DFT results

crystal	space group	system	theory	remark	average nearest-neighbor outward relaxation at the defect site [angstrom]	largest atomic shift in the host crystal [angstrom]
Sn3CuAg11Sb	Pmm2, No. 25	neutral Sb_Ag (site 5 of 6), 32-atom cell	DFT (r2SCAN)	-	0.087	0.224
WTa3	P4/mmm, No. 123	neutral V_Ta (next to 8 Ta), 32-atom cell	DFT (r2SCAN)	-	-0.106	0.106
ordered Hf0.75Zr0.25C	Pm-3m, No. 221	neutral V_Hf, 32-atom cell	DFT (r2SCAN)	doubtful: the cell's symmetry or starting geometry may have kept it from a lower structure	0.113	0.117
TlRbO	C2/m, No. 12	neutral V_Rb, 36-atom cell	DFT (r2SCAN)	-	0.181	0.206
Cu6Y2Ca	P6/mmm, No. 191	neutral V_Cu, 27-atom cell	DFT (r2SCAN)	-	-0.033	0.116
ZnWNb14	P4/mmm, No. 123	neutral Zn_Nb (site 2 of 5), 32-atom cell	DFT (r2SCAN)	-	-0.040	0.176
MoW2Ta	Immm, No. 71	neutral V_Ta, 36-atom cell	DFT (r2SCAN)	-	-0.042	0.046
TaCs2F2Br4	C2/m, No. 12	neutral V_F, 36-atom cell	DFT (r2SCAN)	-	0.605	0.609
MgO8Cl2	P21/c, No. 14	neutral V_O (site 4 of 4), 44-atom cell	hybrid DFT (HSE06)	-	-0.028	0.303
Ra2MgSb2	Ibam	neutral Mg vacancy, 30-atom cell	DFT (r2SCAN)	-	0.166	0.371
ThOI2	R3m, No. 160	neutral V_I (site 2 of 2), 28-atom cell	r2SCAN+D3(BJ)	-	-0.037	0.212
ordered PbSe0.25Te0.75	Cmmm, No. 65	neutral Pb_Te (site 2 of 2), 32-atom cell	DFT (r2SCAN)	-	-0.019	0.193